Compound, Functional, Remark, Thermochemical threshold energy at 0 K [eV]
the gas-phase ion-pair formation e⁻ + ZrCl3(NHMe) → ZrCl3⁻ + NHMe⁺ (rearranged) + e⁻, PBE0-D3(BJ)//ωB97X-D3(BJ), not checked against measurements; a ground state's spin is unsure, 8.74
the gas-phase ion-pair formation e⁻ + GeBr3 → GeBr2⁺ + Br⁻ + e⁻, r²SCAN-D4//ωB97X-D3(BJ), not checked against measurements, 7.88
gas-phase dissociative electron attachment e⁻ + Mo(EtCp)H2 → MoH2 + EtCp⁻, r²SCAN-D4//ωB97X-D3(BJ), not checked against measurements, 1.63
gas-phase dissociative ionization e⁻ + MoCl3(PMe3) → MoCl3 + PMe3⁺ + 2 e⁻, r²SCAN-D4//ωB97X-D3(BJ), not checked against measurements; a ground state's spin is unsure, 9.03
gas-phase ion-pair formation e⁻ + FeCpH(CO)2 → FeH(CO)2⁺ + Cp⁻ + e⁻, B2GP-PLYP-D3(BJ)//ωB97X-D3(BJ), not checked against measurements; a ground state's spin is unsure; spin-contaminated; a structure keeps a stray imaginary mode, 10.78
gas-phase EI fragmentation SnHBr₃ + e⁻ → [SnHBr₂]⁺ + Br + 2e⁻, CCSD(T)//ωB97X-D3(BJ), not checked against measurements, 11.10
fragmentation of gaseous AlH(OH) into AlH and OH⁻ upon electron capture, ωB97M-V//ωB97X-D3(BJ), not checked against measurements, 2.16
the gas-phase dissociative ionization e⁻ + SiFClI → SiClI⁺ + F + 2 e⁻, ωB97M-V//ωB97X-D3(BJ), not checked against measurements, 13.67